[HISS+SOC] C3H9ClSi (P21/m), at 4 GPa: calculated energy band gap = 8.31 eV
[GGA-PBEsol] tetragonal TiIr, +1.6% strain applied along the [110] axis: calculated energy band gap = 0.00 eV [experiment: unstrained TiIr (phase not stated): band gap = 0 eV (a metal, no gap)]